First-principles data

At the DFT (LDA) level, MgHgTe2 (I-42d) (at 3 GPa) shows a calculated minimum direct energy gap of 0.793 eV.